Simulation summary

## ligand-exchange pathway from Ti(CH₃)Cl₃ + SiH₂Cl₂ to TiCl₄ + SiH₂ClCH₃ in the gas phase
r²SCAN-D4//ωB97X-D3(BJ) results
remark: not checked against measurements
reaction enthalpy at 298 K: -77.1 kJ/mol

## the gas-phase ligand exchange TiCpCl3 + AlH3 → TiHCpCl2 + AlH2Cl
r²SCAN-D4//ωB97X-D3(BJ) results
remark: not checked against measurements
reaction enthalpy at 298 K: -3.4 kJ/mol

## gas-phase reaction ZnMe(NiPr2) → ZnMe(NHiPr) + propene
PBE0-D3(BJ) results
remark: not checked against measurements
reaction enthalpy at 298 K: 83.3 kJ/mol
reaction entropy at 298 K and 1 bar: 198 J/(mol K)

## gas-phase reaction SiH3OCH(CH3)2 → SiHOCH(CH3)2 + H2
rev-vdW-DF2//PBE0-D3(BJ) results
remark: not checked against measurements
reaction enthalpy at 298 K: 158.7 kJ/mol

## reaction of ScCl₃ with HCOOH to form Sc(HCOO)Cl₂ and HCl in the gas phase
r²SCAN-D4//ωB97X-D3(BJ) results
remark: the same calculation in ωB97M-V missed its lab check on transition metals' reaction enthalpies
reaction enthalpy at 298 K: -57.6 kJ/mol

## the gas-phase reaction Si(CH3)3(OCH3) + Si(O)(OSiH3)3 → Si(CH3)3(OCH2) + Si(OH)(OSiH3)3, second reactant: a molecular model of a non-bridging oxygen, which is an Si-O radical; surface modeled: silica
PBE0-D3(BJ)//ωB97X-D3(BJ) results
remark: not checked against measurements
reaction enthalpy at 298 K: -109.7 kJ/mol

## reaction of WF₆ with HCl to form WClF₅ and HF in the gas phase
PBE0-D3(BJ)//ωB97X-D3(BJ) results
remark: the same calculation in ωB97M-V missed its lab check on transition metals' reaction enthalpies
reaction enthalpy at 298 K: 33.4 kJ/mol

## gas-phase reaction TiH(OMe)3 → Ti(OMe)2 + MeOH
r²SCAN-D4//PBE0-D3(BJ) results
remark: not checked against measurements
reaction enthalpy at 298 K: 290.1 kJ/mol

## gas-phase reaction Si(CH3)3(N(CH3)2) + cyclo[OSiH2OSiH2] → Si(CH3)3(OSiH2OSiH2N(CH3)2), second reactant: a molecular model of a siloxane ring of two Si; surface modeled: silica
PW6B95-D3(BJ)//ωB97X-D3(BJ) results
remark: not checked against measurements
reaction enthalpy at 298 K: -159.2 kJ/mol

## gas-phase reaction MoOF4 + cyclo[NHSiH2NHSiH2] → MoO(NHSiH2NHSiH2F)F3, second reactant: a molecular model of a silazane ring of two Si; surface modeled: silicon nitride
r²SCAN-D4//ωB97X-D3(BJ) results
remark: not checked against measurements; the new group bends back onto the metal, which a surface may not allow; a structure keeps a stray imaginary mode
reaction enthalpy at 298 K: -160.2 kJ/mol

## bimolecular gas-phase abstraction step SiH₃ + Al(CH₃)₂Cl → SiH₃Cl + Al(CH₃)₂
ωB97M-V//ωB97X-D3(BJ) results
reaction enthalpy at 298 K: 62.1 kJ/mol
Gibbs energy of reaction at 100 °C and 1 bar: 63.6 kJ/mol
Gibbs energy of reaction at 200 °C and 1 bar: 64.0 kJ/mol
Gibbs energy of reaction at 300 °C and 1 bar: 64.4 kJ/mol
Gibbs energy of reaction at 400 °C and 1 bar: 64.8 kJ/mol

## gas-phase abstraction Ru(PhEt)(chd) + OH → Ru(cyclo[C(CHCH3)CHCHCHCHCH])(chd) + H2O, PhEt: ethylbenzene, chd: 1,3-cyclohexadiene
ωB97M-V//ωB97X-D3(BJ) results
remark: this method missed its lab check on transition metals' reaction enthalpies
reaction enthalpy at 298 K: -111.3 kJ/mol
Gibbs energy of reaction at 100 °C and 1 bar: -116.2 kJ/mol
Gibbs energy of reaction at 200 °C and 1 bar: -117.8 kJ/mol
Gibbs energy of reaction at 300 °C and 1 bar: -119.5 kJ/mol
Gibbs energy of reaction at 400 °C and 1 bar: -121.2 kJ/mol

## gas-phase reaction Pt(CH3)3Cp → Pt(cyclo[CCHCHCHCH])(CH3)2 + CH4
rev-vdW-DF2//PBE0-D3(BJ) results
remark: not checked against measurements
reaction enthalpy at 298 K: 129.8 kJ/mol

## gas-phase reaction Ti(NEtMe)4 → TiH(NEtMe)3 + MeN=CHMe
PBE0-D3(BJ) results
remark: not checked against measurements
reaction enthalpy at 298 K: 178.4 kJ/mol
reaction entropy at 298 K and 1 bar: 169 J/(mol K)

## the gas-phase reaction Zr(OMe)3(OEt) → Zr(OH)(OMe)3 + C2H4
CCSD(T)//PBE0-D3(BJ) results
remark: not checked against measurements
reaction enthalpy at 298 K: 59.2 kJ/mol

## gas-phase reaction Zn(C2H5)Cl → ZnHCl + C2H4
optB88-vdW//PBE0-D3(BJ) results
remark: not checked against measurements
reaction enthalpy at 298 K: 100.6 kJ/mol

## gas-phase reaction Cu(hfac)2 → Cu(CF3C(O)CHCO)(hfac) + CF3, hfac: hexafluoroacetylacetonate
PBE0-D3(BJ) results
remark: not checked against measurements
reaction enthalpy at 298 K: 304.9 kJ/mol
reaction entropy at 298 K and 1 bar: 221 J/(mol K)

## the gas-phase reaction Nb(OEt)5 + SiH4 → NbH(OEt)4 + SiH3(OEt)
r²SCAN-D4//PBE0-D3(BJ) results
remark: not checked against measurements
reaction enthalpy at 298 K: 45.9 kJ/mol

## the gas-phase reaction CdH2 → Cd + H2
r²SCAN-D4//PBE0-D3(BJ) results
remark: not checked against measurements
reaction enthalpy at 298 K: -41.4 kJ/mol

## gas-phase reaction Al(CH3CH(CH2)CH3)2Cp → Al(CH3CH(CH2)CH3)(CH3)Cp + CH3CHCH2
ωB97M(2)//PBE0-D3(BJ) results
remark: not checked against measurements
reaction enthalpy at 298 K: 83.4 kJ/mol

## gas-phase reaction In(tBu)3 → InH(tBu)2 + Me2C=CH2
r²SCAN-D4//PBE0-D3(BJ) results
remark: not checked against measurements
reaction enthalpy at 298 K: 70.1 kJ/mol

## the gas-phase reaction cyclo[CH(CH2CH3)CH2CH2CH2CH2] → cyclo[CH(CH2)CH2CH2CH2CH2] + CH3
r²SCAN+rVV10//PBE0-D3(BJ) results
remark: not checked against measurements
reaction enthalpy at 298 K: 337.9 kJ/mol

## gas-phase reaction Rh(MeCp)(chd) → Rh(chd) + MeCp, chd: 1,3-cyclohexadiene
r²SCAN+rVV10//PBE0-D3(BJ) results
remark: not checked against measurements; a structure keeps a stray imaginary mode
reaction enthalpy at 298 K: 444.0 kJ/mol

## ligand-exchange pathway from NbI₅ + AlCl₃ to NbClI₄ + AlCl₂I in the gas phase
PBE0-D3(BJ)//ωB97X-D3(BJ) results
remark: not checked against measurements
reaction enthalpy at 298 K: 3.4 kJ/mol

## formation of WCl₅ and HCl from WCl₆ and a free H atom via gas-phase abstraction
CCSD(T)//ωB97X-D3(BJ) results
remark: the same calculation in ωB97M-V missed its lab check on transition metals' reaction enthalpies; strong spin-orbit coupling is left out
reaction enthalpy at 298 K: -220.8 kJ/mol

## the gas-phase reaction NH2CH2CH2NH2 → CH2CH2NH2 + NH2
ωB97M(2)//PBE0-D3(BJ) results
remark: not checked against measurements
reaction enthalpy at 298 K: 368.6 kJ/mol

## gas-phase reaction Ru(C6H6)(chd) → Ru(C6H6) + chd, chd: 1,3-cyclohexadiene
CCSD(T)//PBE0-D3(BJ) results
remark: not checked against measurements
reaction enthalpy at 298 K: 373.7 kJ/mol

## gas-phase reaction Si(CH3)3(OC(CF3)(CHC(CF3)(O))) → Si(CH3)3(OH) + CF3CCC(CF3)O
RPBE//PBE0-D3(BJ) results
remark: not checked against measurements
reaction enthalpy at 298 K: 133.8 kJ/mol

## the gas-phase reaction CH3CH2CHCH2 → CH3CHCHCH2 + H
optB88-vdW//PBE0-D3(BJ) results
remark: not checked against measurements
reaction enthalpy at 298 K: 335.8 kJ/mol

## the gas-phase reaction Al(C2H5)I2 → Al(C2H5)I + I
CCSD(T)//PBE0-D3(BJ) results
remark: not checked against measurements
reaction enthalpy at 298 K: 343.5 kJ/mol

## gas-phase reaction CH3CH2SH + SiCl(OSiH3)3 → HCl + Si(OSiH3)3(SCH2CH3), second reactant: a molecular model of a chloride; surface modeled: silica
PBE0-D3(BJ)//ωB97X-D3(BJ) results
remark: not checked against measurements
reaction enthalpy at 298 K: 34.7 kJ/mol

## gas-phase ligand exchange Ir(MeCp)(cod) + Al(CH3)3 → Ir(CH3)(cod) + Al(MeCp)(CH3)2, cod: 1,5-cyclooctadiene
r²SCAN-D4//ωB97X-D3(BJ) results
remark: not checked against measurements
reaction enthalpy at 298 K: 159.8 kJ/mol